DFT results

We ran harmonic transition-state theory on optB88-vdW//rev-vdW-DF2 on the surface reaction AlH(CH₃)₂Cl(ads) + RuCl₃(ads) → Al(CH₃)₂Cl(ads) + RuHCl₃(ads) on Al-terminated RuAl(100) (remark: the same calculation in rev-vdW-DF2 missed its lab check on barriers; a bond is so stretched that an adsorbate may be little more than its pieces; the barrier may be far too high, as the path may not begin at the reactant's lowest pose) and found that its common logarithm of the rate constant of the forward reaction in s⁻¹ per site, at 200 °C and unit coverages is 2.6, its common logarithm of the rate constant of the forward reaction in s⁻¹ per site, at 300 °C and unit coverages is 4.2 and its common logarithm of the rate constant of the forward reaction in s⁻¹ per site, at 400 °C and unit coverages is 5.2.
When a free-standing (100) nanofilm (thickness 0.63 nm) of Mo (#229) (4 atomic layers thick, top surface covered by an ordered nitrogen overlayer at 10.1 atoms nm⁻²) is calculated with PBEsol on rescaled r2SCAN geometries (remark: functionals differ widely on its moments), the electronic density of states D(EF) per atom of the conducting material is 1.49 states/(eV atom).
We ran HSE06 on r2SCAN+rVV10 geometries on polar orthorhombic (Pca21) Hf₀.₅Zr₀.₅O₂ with Ge on 6.25% of the cation sites (+1% biaxially strained (001) film, disorder represented by a single Hf₁₅Zr₁₅Ge₂O₆₄ SQS, concerted polarization flip along the tetragonal pathway) (remark: not checked against measurements; the tetragonal structure is distorted) and found that its ferroelectric switching energy barrier is 24.3 meV per formula unit.
When the reaction O-H* + HfCpCl3 → O-HfCl3* + CpH (HfCpCl3 = trichloro(cyclopentadienyl)hafnium) on a-SiO₂ (4.1 OH/nm²) (surface cell area 1.45 nm²) is calculated with optB88-vdW//r2SCAN+rVV10 (remark: r2SCAN+rVV10 missed its lab check on barriers; one patch of a glass that a learned potential made; the adsorbed and transition states count from slightly different forms of the surface; the reference surface relaxed to a lower form; the slab has a lower form), the activation barrier relative to the adsorbed state is 1.04 eV.
When CH₂C(O)CHCO adsorbed on the Cu(111) surface is calculated with r2SCAN+rVV10//rev-vdW-DF2 (remark: the same calculation in rev-vdW-DF2 missed its lab check), the reaction energy to form it from the gases CH₄, H₂O and H₂ is 6.77 eV.
We ran r2SCAN on HSE06 geometries on the Hᵢ-Hᵢ associate in rutile TiO₂ (charge +1, spin 1/2, about C1 symmetry, nucleus: O with 3 Ti at 1.87 to 2.03 Å, 2.03 Å from the atom with the most spin) (remark: this charge is never the stable one; the sign means little, as η is near 1) and found that its nuclear quadrupole coupling constant of ¹⁷O is 1.21 MHz.
When Ga₂O₃ (001) (#12) (β-gallia-type structure, axes b < c < a, β = 104°, 17.0 Å slab, relaxed in the 1×1 cell, cut between atomic planes 0.71 Å apart, with O outermost on both sides, for the outermost O atom) is calculated with DFT-r2SCAN (remark: may depend on the slab's thickness), the outward displacement from the ideal bulk position is -0.11 Å, the lateral displacement relative to the bulk-terminated position is 0.19 Å, the Bader effective charge Q is -1.20 e and the d_min(O-Ga) is 1.789 Å.
When the reaction Mo(NH2)I2* → Mo(HI)(NH)I* on Mo/N-terminated β-Mo2N(001) is calculated with harmonic transition-state theory on r2SCAN+rVV10//rev-vdW-DF2 (remark: the same calculation in rev-vdW-DF2 missed its lab check on barriers; the program warned about an electronic state; the barrier may be far too high, as the path may not begin at the reactant's lowest pose; only an estimate, as no saddle converged), the log10 of the forward rate coefficient in s⁻¹ at 200 °C is -15.9, the log10 of the forward rate coefficient in s⁻¹ at 300 °C is -10.6, the log10 of the forward rate coefficient in s⁻¹ at 400 °C is -6.9 and the base-10 logarithm of the reverse reaction rate constant in s⁻¹ at 300 °C is 8.3.
When an In atom (bonded to 5 O; 3.80 Å from the defect) at an O vacancy (charge +2; the missing O was bonded to 3 In and 1 Ga; nearest metals In at 2.2 Å, In at 2.3 Å, In at 2.4 Å, Ga at 2.4 Å and In at 3.1 Å) in amorphous In-Ga-Zn oxide (In:Ga:Zn = 4:1:1) is calculated with HSE06 on r2SCAN geometries (remark: such values missed their lab check, which had only other elements; a learned potential made the glass), the ¹¹⁵In quadrupole coupling C_Q (eQV_zz/h) is -95 MHz.
When CO/NiSi(010), clean surface, Pnma setting (b shortest) (molecularly adsorbed at 0.89 per nm²) is calculated with RPBE (remark: not checked against measurements; the thin slab distorts; the surface is metastable, as it has a lower form), the energy of adsorption, negative when adsorption is favorable is -1.01 eV.
We ran r2SCAN-D4//ωB97X-D3(BJ) on the reaction InCl₂(OCH₂CF₃)(g) + e⁻ → InCl₂(g) + OCH₂CF₃⁻(g) (remark: not checked against measurements) and found that its Eth (thermochemical, 0 K) is 0.55 eV.
When the aqueous equilibrium [Ba(H2O)9]²⁺ + C2H4O7P2⁴⁻ ⇌ [Ba(C2H4O7P2)(H2O)4]²⁻ + 5 H2O (ligand, in any protonation state: 1-hydroxyethane-1,1-diphosphonate) is calculated with r2SCAN-D4/SMD//B3LYP-D4 with 12 explicit outer waters (remark: the same calculation in ωB97M-V/SMD missed its lab check; the method's mean absolute error on like measurements is 1.9 log units), the log₁₀ K_bind (25 °C) is 2.9.
When the P_O defect in MgO is calculated with DFT-HSE06 (remark: a further charge may be stable; not checked against measurements), the upper limit of the stable charge-state range is 5 e and the lowest stable charge state q is -1 e.
We ran PBEsol (partly with r2SCAN force constants) + T-matrix and Boltzmann transport on the Sc_Zn defect in ZnO (+1 charge state, 1 × 10²⁰ defects per cm³, excluding scattering by free carriers, isotropic average) (remark: the same calculation in r2SCAN missed its lab check on dopants that give free carriers; the defect's scattering is probably a little low) and found that its lattice thermal conductivity at 300 K with a boundary scattering length of 20 nm is 9.61 W/m·K, its lattice thermal conductivity at 300 K with a boundary scattering length of 100 nm is 18.5 W/m·K and its lattice thermal conductivity at 300 K with a boundary scattering length of 1000 nm is 30.2 W/m·K.
When surface dissociation of adsorbed N₂ to 2 adsorbed N atoms on the silicon-terminated (101̄2) facet of NbSi₂ is calculated with rev-vdW-DF2 (remark: not checked against measurements; the surface itself rearranges), the energy change of the surface reaction, each species adsorbed on its own is -2.04 eV.
We ran transition-state theory on rev-vdW-DF2//r2SCAN+rVV10 on tricarbonyl(1,3-cyclohexadiene)ruthenium adsorbed on amorphous HfO2 with 6.7 OH per nm² (1.19 nm² cell, gas at 10 Pa) (remark: not checked against measurements; one patch of a glass that a learned potential made) and found that its log10 of the equilibrium fractional coverage by the intact molecule at 250 °C, ignoring reactions is -6.7.
We ran DFT-r2SCAN on an O atom (bonded to 1 In, 1 Ga and 2 Zn; 2.80 Å from the defect) at an O vacancy holding two H (charge +2; as one H on metal and a hydroxyl; the missing O was bonded to 2 In, 1 Ga and 1 Zn; nearest metals Zn at 1.9 Å, In at 2.2 Å, Ga at 2.4 Å, In at 2.6 Å and Zn at 3.2 Å) in amorphous In-Ga-Zn oxide (In:Ga:Zn = 2:1:2) (remark: not checked against measurements; a learned potential made the glass; without the cell's charged background, about 0.2 eV higher per unit of positive charge; with the core hole its sign may differ) and found that its O 1s XPS binding energy shift (initial-state approximation) referenced to the mean of all O sites in the defect-free film is 0.50 eV and its initial-state O 1s core-level binding energy shift relative to the same atom in the defect-free structure is 0.25 eV.
When the fourth transition state in the aqueous cleavage of the Si-O bond of SiF3-OSi(OH)F2 (a cluster model of SiO2) by HF (3 further explicit waters, etchant at 1 mol/L, associative path; at this point: Si-O breaks and H transfer) is calculated with B3LYP-D4/C-PCM, the length of the Si–O bond to the leaving group is 2.586 Å and the magnitude of the imaginary vibrational frequency is 216 cm-1.
When substitutional N on the O site in amorphous In-Zn-O (In:Zn = 5:1) (3-fold O site, pre-defect bonds to In of 2.04/2.07/2.11 Å) is calculated with DFT-HSE06 (remark: a learned potential made the glass; not checked against measurements, and a related check on crystals missed; a single hole may be bound too weakly; one site in one model), the (0/1+) donor level below the conduction band is -0.10 eV, the (1-/0) acceptor level below the conduction band is -0.13 eV, the (0/1+) donor level above the valence band is 1.94 eV and the (1-/0) acceptor level above the valence band is 1.98 eV.
When B on S's site in free-standing monolayer 1T-HfS2 is calculated with DFT-HSE06 (remark: a shallow level, mostly set by the cell's size; depends on the cell's size; such values missed their lab check), the (0/1+) donor level above the valence band is 1.87 eV, the (0/1+) donor level below the conduction band is 0.31 eV and the (+1/0) transition level referenced to vacuum is -5.18 eV.
When the process MgCl(SH)(g) + e⁻ → Mg(SH)(g) + Cl⁺(g) + 2e⁻ is calculated with B2GP-PLYP-D3(BJ)//ωB97X-D3(BJ) (remark: not checked against measurements), the Eth (thermochemical, 0 K) is 17.57 eV.
We ran ωB97M-V/SMD//B3LYP-D4 with no outer waters on Cr(C₆H₅N₃)(OH)(H₂O)₄²⁺ (aq) (octahedral, quartet, ligand bound by 1 ring N, protonated at ring N; ligand, in any protonation state: benzotriazole) and found that its Cr–N(ring) Wiberg bond index is 0.39, its WBI of the Cr–O(hydroxide) bond is 0.71, its lowest Cr–O(H2O) WBI is 0.25 and its max. WBI(Cr–OH2) is 0.33.
We ran rev-vdW-DF2 on the reaction CFO* → CO* + F* on Ir(211) (remark: the saddle is mainly another motion than the bond's breaking) and found that its C-F bond length in the transition state (breaking bond) is 1.42 Å, its imaginary frequency of the transition state (magnitude, rigid slab) is 56 cm-1, its net Bader charge of the adsorbate at the transition state is -0.36 e and its zero-point energy contribution to the forward activation barrier is -0.03 eV.
We ran ωB97M-V//ωB97X-D3(BJ) on the gas-phase dissociation CF2ICF2I → CF2ICFI + F (parent molecule: tetrafluoro-1,2-diiodoethane) (remark: not checked against measurements) and found that its BDE(0 K) is 4.84 eV.
We ran optB88-vdW//rev-vdW-DF2 on CH₃ on the Si-terminated (021) facet of TiSi₂ in the C49 structure (axis convention a < c < b) (remark: the same calculation in rev-vdW-DF2 missed its lab check) and found that its Ead (negative = bound) is -2.64 eV and its formation energy (reference species: CH₄(g), H₂(g)) is -0.23 eV.
We ran optB88-vdW//r2SCAN+rVV10 on MoCl5 adsorbed on a full inhibitor layer of benzoic acid (bound by PhCOOH + NH2* → C7H5O2* + NH3; 4.3 per nm²) on NH₂/NH-terminated amorphous Si₃N₄ (4.3 NH₂/nm², 4.3 NH/nm²) (surface cell area 1.16 nm²) (remark: not checked against measurements; one patch of a glass that a learned potential made; the slab has a lower form) and found that its non-dissociative adsorption energy (negative if bound) is -0.83 eV.
We ran r2SCAN+rVV10 on h-BN-like AlN with 8.33% B substitution on the cation sublattice, layers constrained to be planar (epitaxial constraint: wurtzite-phase (0001), biaxial strain -2%, single quasirandom configuration, Al₄₄B₄N₄₈) and found that its mean net Bader charge of Al is 2.52 e, its mean net Bader charge of B is 2.32 e and its mean net Bader charge of N is -2.50 e.
When CaNi₂As₂ (#139) (r2SCAN lattice parameters and atomic positions) is calculated with HSE06 + Boltzmann transport with a constant mean free path (remark: the same calculation in r2SCAN missed its lab check), the ordinary Hall coefficient for B ∥ a and ωcτ ≪ 1 at 295 K (RH < 0 for electrons) is 1.49 ×10⁻¹⁰ m³/C, the low-field ordinary RH (295 K, H ∥ c) is -0.426 ×10⁻¹⁰ m³/C and the orientationally averaged weak-field ordinary Hall coefficient at 295 K is 0.850 ×10⁻¹⁰ m³/C.
We ran r2SCAN+rVV10 on Ruddlesden-Popper Ca4Zr3O10 (stress-free, space group P21/c, the ideal Ruddlesden-Popper cell's axes a ≤ b) (remark: the Ruddlesden-Popper cell can't hold tilts that may lower it) and found that its unit-cell edge length a is 4.024 Å, its unit-cell dimension b is 4.024 Å, its unit-cell dimension c is 27.876 Å and its volume per formula unit is 225.54 Å³.
When an In atom (with a share of the trapped electrons; neighbours O at 2.09, 2.21, 2.27 and 2.51 Å; nearest metal In at 2.77 Å; 4.6 Å from the defect) at interstitial H (charge -1; as a hydroxyl; nearest metals Ga at 2.4 Å, Ga at 2.7 Å, In at 2.7 Å, Ga at 2.9 Å and Ga at 3.6 Å) in amorphous ternary oxide containing indium and gallium in a mole ratio of 1 to 5 is calculated with DFT-r2SCAN (remark: such values missed their lab check, which had only other elements; a learned potential made the glass; metals trap two of the electrons, and in HSE06 such forms are almost never as stable as charge +1; includes a lasting rearrangement of the glass), the ¹¹⁵In quadrupole coupling C_Q (eQV_zz/h) is -386 MHz and the asymmetry ηQ of the quadrupole coupling tensor is 0.29.
When an O atom (bonded to 3 In; 3.75 Å from the defect) at an O vacancy (charge 0; the missing O was bonded to 4 In; nearest metals In at 1.8 Å, In at 2.2 Å, In at 2.9 Å, In at 3.0 Å and In at 3.1 Å) in In₂O₃ with an amorphous structure is calculated with LAK on r2SCAN geometries (remark: such values missed their lab check; a learned potential made the glass; it may ionize in a larger cell; includes a lasting rearrangement of the glass), the nuclear quadrupole coupling constant C_Q of ¹⁷O is 4.55 MHz.
When Hf₀.₅Zr₀.₅O₂:Cd (9.38 cat%) in the monoclinic P21/c phase with compensating V_O on 4.69% of sites (no applied stress, one SQS realization with cell contents Zr₁₅Hf₁₄Cd₃O₆₁) is calculated with HSE06 on r2SCAN+rVV10 geometries (remark: not checked against measurements; the polar phase is strongly distorted; a more distorted form of the stress-free polar phase is lower), the ΔE_HOMO relative to the polar Pca2_1 phase, aligned at the anions is -0.03 eV and the conduction band minimum relative to that of the polar Pca21 phase (aligned at the anions) is -0.25 eV.